When diamond (space group Fd-3m) doped with 0.781 at.% substitutional antimony on carbon sites (1.4×10²¹ atoms/cm³) (periodic neutral impurities, r2SCAN lattice of the undoped host, spin-orbit coupling neglected) is calculated with HSE06 on r2SCAN geometries (remark: not checked against measurements), the band-unfolding weight on the Fermi surface is 60 %, the contribution of antimony orbitals to the band on the Fermi surface (FS) is 12 % and the fraction of the band on the replaced host atom prior to doping, at the Fermi surface is 0.8 %.